DFT results

Within r²SCAN, Co(Si) (q = 0) in manganese cobalt silicide MnCoSi2 (P4/mmm, tetragonal) (32 atoms per supercell) is found to have a density of states N(E) averaged over approximately EF ± 0.4 eV of 0.367 states/eV per atom, a spin polarization P close to the Fermi level of -18.81 %, a M_tot per cell of 2.103 Bohr magnetons and a largest atomic spin magnetic moment of 2.065 Bohr magnetons.
Within r²SCAN, S(B) in tungsten monoboride (C2/c, monoclinic) (1 in every 14 substituted) is found to have a density of states N(E) averaged over approximately EF ± 0.4 eV of 0.357 states/eV per atom.
O(i) (q = 0) in γ-vanadium dihydride (Fm-3m, cubic) (24 atoms per supercell) was studied in r²SCAN (remark: doubtful), where its density of states N(E) averaged over approximately EF ± 0.4 eV equals 0.357 states/eV per atom, its spin polarization P close to the Fermi level equals -0.92 % and its M_tot per cell equals 5.523 Bohr magnetons.
Within PBEsol, the hafnium chromium phosphide HfCr6P4 (P-6m2, hexagonal) is found to have a density of states N(E) averaged over approximately EF ± 0.4 eV of 1.044 states/eV per atom.
Within PBEsol, V(Ir) (q = 0) (site 3 of 3) in iridium nickel silicide Ir3NiSi2 (P-4m2, tetragonal) (24 atoms per supercell) is found to have a density of states N(E) averaged over approximately EF ± 0.4 eV of 0.625 states/eV per atom.
Within r²SCAN, MoIr4Cu3Al4 intermetallic (C2, monoclinic) is found to have a density of states N(E) averaged over approximately EF ± 0.4 eV of 0.454 states/eV per atom.
Within HISS, P(S) in Zr3SSe4Te (P3m1, trigonal) (1 in every 4 substituted) (remark: doubtful: the average over energy may be far from the value at the Fermi level itself, and can even change the other way) is found to have a density of states N(E) averaged over approximately EF ± 0.4 eV of 0.062 states/eV per atom.
Within PBEsol, V(N) (q = 0) (site 1 of 3) in In2Al2N3P (Pm, monoclinic) (32 atoms per supercell) is found to have a density of states N(E) averaged over approximately EF ± 0.4 eV of 0.130 states/eV per atom.
P(O) (5-fold site) in calcium iridium oxide Ca5Ir3O12 (P-62m, hexagonal) (1 in every 24 substituted) was studied in BEEF-vdW (remark: doubtful: the average over energy may be far from the value at the Fermi level itself, and can even change the other way), where its density of states N(E) averaged over approximately EF ± 0.4 eV equals 0.533 states/eV per atom.
Within PBEsol, BaTa3NbO6 (Pmmm) is found to have a density of states N(E) averaged over approximately EF ± 0.4 eV of 0.223 states/eV per atom and an E_mix (ref. BaNb4O6 and BaTa4O6, both P4/mmm) of -4.226 meV per atom.
NiAs-type AlP (P63/mmc) was studied in LDA, where its density of states N(E) averaged over approximately EF ± 0.4 eV equals 0.200 states/eV per atom.
Within r2SCAN+SOC, Au(Ta) in hexagonal tantalum disilicide (doped with 5.56% gold) is found to have a density of states N(E) averaged over approximately EF ± 0.4 eV of 0.286 states/eV per atom.
V(Ni) (q = 0) (site 2 of 2) in Pd2Ni2AgIn5 intermetallic (P3m1, trigonal) (30 atoms per supercell) was studied in PBEsol, where its density of states N(E) averaged over approximately EF ± 0.4 eV equals 0.426 states/eV per atom.
Ga(Zn) in SrZnSn2 intermetallic (P2_1/m, monoclinic) (doped with 12.5% gallium) was studied in vdW-DF2, where its density of states N(E) averaged over approximately EF ± 0.4 eV equals 0.282 states/eV per atom.
VSnS3Te (P3m1, trigonal) was studied in rVV10, where its density of states N(E) averaged over approximately EF ± 0.4 eV equals 0.476 states/eV per atom, its spin polarization P close to the Fermi level equals 69.19 % and its largest atomic spin magnetic moment equals 1.239 Bohr magnetons.
the titanium tantalum vanadium carbide TiTa2V3C3 (P3m1, trigonal) was studied in optB88-vdW, where its density of states N(E) averaged over approximately EF ± 0.4 eV equals 0.647 states/eV per atom.
the strontium gold germanide Sr2Au6Ge3 (P31m, trigonal) was studied in r²SCAN, where its density of states N(E) averaged over approximately EF ± 0.4 eV equals 0.374 states/eV per atom.
Cd(In) in LaNi2In intermetallic (Pmma, orthorhombic) (1 in every 8 substituted) was studied in HSE06, where its density of states N(E) averaged over approximately EF ± 0.4 eV equals 0.418 states/eV per atom.
TiNi2Al intermetallic (Fm-3m, cubic) was studied in PBEsol, where its density of states N(E) averaged over approximately EF ± 0.4 eV equals 0.770 states/eV per atom.
Within r²SCAN, V(Mg) (q = 0) in magnesium cobalt gallium carbide MgCo6GaC2 (Fm-3m, cubic) (40 atoms per supercell) is found to have a density of states N(E) averaged over approximately EF ± 0.4 eV of 0.767 states/eV per atom, a spin polarization P close to the Fermi level of -24.82 %, a M_tot per cell of 21.87 Bohr magnetons and a largest atomic spin magnetic moment of 1.038 Bohr magnetons.
Within MVS, the iron cobalt silicide FeCoSi (Pnma, orthorhombic) is found to have a density of states N(E) averaged over approximately EF ± 0.4 eV of 0.767 states/eV per atom, a spin polarization P close to the Fermi level of -54.00 % and a largest atomic spin magnetic moment of 2.499 Bohr magnetons.
Substitutional vanadium on the Nb site (site 2 of 2) in niobium tin sulfide Nb3SnS6 (P6_322, hexagonal) (1 in every 12 substituted) was studied in PBEsol, where its density of states N(E) averaged over approximately EF ± 0.4 eV equals 0.338 states/eV per atom.
V(Se) (q = 0) (site 2 of 2) in MnCr2GeSe6 (R3, rhombohedral) (30 atoms per supercell) was studied in optPBE-vdW, where its density of states N(E) averaged over approximately EF ± 0.4 eV equals 0.390 states/eV per atom, its spin polarization P close to the Fermi level equals 62.81 %, its M_tot per cell equals 29.14 Bohr magnetons and its largest atomic spin magnetic moment equals 3.799 Bohr magnetons.
Cr(Ta) in A15 Ta3Sn (1 in every 24 substituted) was studied in MS-PBEl, where its density of states N(E) averaged over approximately EF ± 0.4 eV equals 0.955 states/eV per atom.
LuIn5C3At6 (P31m, trigonal) was studied in rev-vdW-DF2, where its density of states N(E) averaged over approximately EF ± 0.4 eV equals 0.336 states/eV per atom and its E_mix (ref. Lu2CAt2 and In2CAt2, both P-3m1) equals -2.436 meV per atom.
A neutral B interstitial in MgPd7Sb2As2 (C2/m) (48-atom cell) was studied in r²SCAN, where its density of states N(E) averaged over approximately EF ± 0.4 eV equals 0.393 states/eV per atom.
Br(i) (q = 0) in Cs2NbBr2I4 (I4/mmm, tetragonal) (36 atoms per supercell) was studied in r2SCAN+SOC, where its density of states N(E) averaged over approximately EF ± 0.4 eV equals 0.657 states/eV per atom.
Within optB88-vdW, Hf2Sn (Cmcm) is found to have a density of states N(E) averaged over approximately EF ± 0.4 eV of 0.643 states/eV per atom.
Within WC, Ca2TaPt3Ge4 (P-4m2) is found to have a density of states N(E) averaged over approximately EF ± 0.4 eV of 0.419 states/eV per atom.
Sc8TaSbS4 (Amm2, orthorhombic) was studied in vdW-DF-cx, where its density of states N(E) averaged over approximately EF ± 0.4 eV equals 0.768 states/eV per atom.
Within r²SCAN, Ga(Zn) in TiFe4Zn intermetallic (F-43m, cubic) (1 in every 4 substituted) (remark: doubtful) is found to have a density of states N(E) averaged over approximately EF ± 0.4 eV of 0.752 states/eV per atom, a spin polarization P close to the Fermi level of -36.28 %, a M_tot per cell of 28.73 Bohr magnetons and a largest atomic spin magnetic moment of 2.336 Bohr magnetons.
TaSn2SSe5 (P3m1, trigonal) was studied in optB88-vdW, where its density of states N(E) averaged over approximately EF ± 0.4 eV equals 0.248 states/eV per atom.